Task: estimate the strained cells' stresses (r²SCAN) result for Cu2SiSe3 [Cc].
Answer: longitudinal (P-wave) modulus fed into AMSET 114 GPa

Q: What does DFT-r2SCAN give for Sr2SnO4 [P42/ncm]?
A: The highest principal lattice thermal conductivity (LTC) at 300 K from an r2SCAN phonon BTE calculation is 2.74 W/(m·K).

Q: What does r²SCAN+U give for trigonal Ti2MnF9 [P-3m1, no. 164]?
A: The ΔEf is -3.5 eV atom⁻¹.

Q: What does DFT-r2SCAN give for the (011) face of orthorhombic Cu2GeS3 (copper germanium sulfide) [Imm2, no. 44]?
A: The surface energy γ is 0.5 J/m2.